At the DFT-PBEsol level, AlNaSi₂O₆ (space group C2/c) (constrained to the NaScSi₂O₆ lattice) shows a mean NN distance of 1.768 Å and a ⟨d⟩ from the Al site to its 6 NNs of 2.017 Å. At the DFT (LDA) level, ZnCuO₂ (space group P4̄m2) shows a volumetric mass density of 6.099 g/cc, a mean NN distance of 1.916 Å, a unit cell dimension a of 3.156 Å and a ⟨d⟩ from the Cu site to its 4 NNs of 1.917 Å.